## m-hafnium(IV) oxide, defect pair of lanthanum on the hafnium site and a lithium interstitial defect, charge +2, spin 1, about C1 symmetry, nucleus: O with 2 Hf at 2.05 to 2.10 Å, 1 O at 2.10 Å and 1 La at 2.35 Å, 3.31 Å from the atom with the most spin
r2SCAN on HSE06 geometries results
quadrupole coupling eQVzz/h of ¹⁷O: -7.16 MHz
net spin on the atom (in its Voronoi cell): 0.449 electrons